DFT results

When Be on Al's site next to Hf on Al's site in wurtzite AlN (P63mc) (in its lowest form at each charge) is calculated with r²SCAN (remark: not checked against measurements), the minimum principal component of the elastic dipole tensor, charge state +1, Fermi level at the valence band maximum (positive for expansion) is 4.9 eV, the P2 (principal elastic dipole components ordered P1 ≤ P2 ≤ P3, positive = expansive), q = +1, EF = E_VBM is 5.4 eV and the P1 in the +1 charge state for EF = Ev (elastic dipole principal values ordered P1 ≥ P2 ≥ P3, positive for dilatation of the crystal) is 12.4 eV.

We ran rev-vdW-DF2 on an ordered monolayer of the amine C4H11N (R-NH2 → RNH2*, R = butyl) on bare CoSi2(111), ending in a Si-Co-Si trilayer (4.1 molecules/nm², 2 per cell) (remark: this kind of calculation missed its lab check; not every molecule is bonded to the surface) and found that its SAM thickness (uncoated surface's top atom to molecules' top atom, H atoms excluded) is 6.6 angstrom.

We ran r2SCAN ΔSCF on r2SCAN+rVV10 geometries on a C atom (in a molecule with no bond to the surface; bonded to 3 C and Ru; one of 2 alike) of intact adsorbed Ru(EtCp)2 on clean MgO(100) (coverage 0.71 × 10¹⁴ cm⁻²) (remark: not checked against measurements) and found that its core-level C 1s binding-energy shift (relative to C bonded to 3 C and Ru in gaseous Ru(EtCp)2) is -0.65 eV, its initial-state part of the C 1s shift (relative to C bonded to 3 C and Ru in gaseous Ru(EtCp)2) is 0.05 eV and its final-state (screening) part of the C 1s shift (relative to C bonded to 3 C and Ru in gaseous Ru(EtCp)2) is -0.70 eV.

When a N_{O}-Mg_{Hf} pair in monoclinic HfO₂ (P2₁/c) (charge 0, spin 1/2, on the O site with 3 Hf at a mean 2.08 Å, about C1 symmetry, nucleus: N with 1 O at 1.37 Å, 2 Hf at 2.21 to 2.24 Å and 1 Mg at 2.37 Å, part of the defect and with the most spin) is calculated with r2SCAN on HSE06 geometries, the quadrupolar coupling constant CQ for nitrogen-14 is -6.68 MHz and the site spin magnetisation (Voronoi-cell integration) is 0.696 electrons.

We ran PBEsol on HSE06 geometries on a Sn_{Ga}-Cd_{Ga} pair in GaN (charge +1, spin 1/2, about Cs symmetry, nucleus: Ga with 4 N at 1.93 to 1.95 Å, 1.95 Å from the atom with the most spin, mean of 2 alike) and found that its ⁶⁹Ga nuclear quadrupole coupling eQV_zz/h is 10.3 MHz and its site spin magnetisation (Voronoi-cell integration) is -0.001 electrons.

When the point defect Ta_{Si} in 4H-SiC (P6₃mc) (4H polytype, charge -1, spin 1, on the quasi-cubic site of Si, about C3v symmetry, nucleus: Si with 4 C at 1.83 to 1.90 Å, 3.14 Å from the atom with the most spin, mean of 6 alike) is calculated with DD-PBE0 on HSE06 geometries, the site spin magnetisation (Voronoi-cell integration) is 0.023 electrons.

When an O atom (bonded to 1 In and 3 Zn; 2.09 Å from the defect) at interstitial H (charge -1; as a hydroxyl; nearest metals In at 2.5 Å, Zn at 2.5 Å, Zn at 2.6 Å, Zn at 2.6 Å and Zn at 2.7 Å) in a-InZnO (In:Zn = 1:3) is calculated with LAK on r2SCAN geometries (remark: such values missed their lab check; a learned potential made the glass; it may ionize in a larger cell; metals trap two of the electrons, and in HSE06 such forms are almost never as stable as charge +1; includes a lasting rearrangement of the glass), the ¹⁷O quadrupolar coupling constant C_Q is 2.30 MHz.

When a Si vacancy near the SiO₂/4H-SiC(11̄00) interface (4H-SiC, 0.2 Å in from interface 2, bonding 3 C + 1 O) is calculated with HSE06 (remark: one site in one model; this method missed its lab check), the isotropic C1̄3 hyperfine coupling of the atom with the most spin at charge state -3 is 114.5 MHz.

When the point defect Pᵢ in triclinic ordered GeSe₀.₂₅S₀.₇₅ (P1̄) (atomically ordered alloy) is calculated with HSE06 (remark: a lower state may be missing; a charge may not be stable; a further charge may be stable; this method missed its lab check), the highest thermodynamically stable charge state is 3 e.

When an isolated pair of neutral Re and Tl atoms (lowest electronic state found, the interaction energy over the bare nuclei's repulsion) is calculated with scalar-relativistic r2SCAN (remark: not checked against measurements), the Coulomb screening factor for atoms 0.45 Å apart is 0.0410, the Coulomb screening factor for atoms 0.5 Å apart is 0.0317, the Coulomb screening factor for atoms 0.6 Å apart is 0.0196, the Coulomb screening factor for atoms 0.7 Å apart is 0.0127, the Coulomb screening factor for atoms 0.8 Å apart is 0.00846 and the Coulomb screening factor for atoms 0.9 Å apart is 0.00573.

We ran r²SCAN on a Ga atom (bonded to 4 O at 1.80 to 1.87 Å) in amorphous In-Ga-Zn oxide (In:Ga:Zn = 1:3:6) (defect-free, quenched sample 6) (remark: such values missed their lab check; a learned potential made the glass) and found that its ⁷¹Ga quadrupole coupling C_Q (eQV_zz/h) is 18.9 MHz and its electric field gradient asymmetry parameter is 0.56.

We ran r2SCAN with HSE06 band edges on the point defect Au_{Al} in luzonite Ga₀.₇₅Al₀.₂₅As (atomically ordered alloy) (remark: a lower state may be missing) and found that its highest thermodynamically stable charge state is 0.00 e.